Calculated properties

| Compound | Theory | Reaction enthalpy change, ΔH$_{rxn}$ (298 K) [kJ/mol] | Gibbs free energy of reaction at 298 K and 1 bar [kJ/mol] | Gibbs free energy of reaction at 500 K and 1 bar [kJ/mol] | Gibbs free energy of reaction at 700 K and 1 bar [kJ/mol] |
|---|---|---|---|---|---|
| the gas-phase reaction HfI4 + HF → HfFI3 + HI | ωB97M-V//PBE0-D3(BJ) | -41.2 | -48 | -54 | -61 |